DFT results

SrUP2S8 [P42/mbc]
functional: HSE
computed lowest direct bandgap: 2.56 eV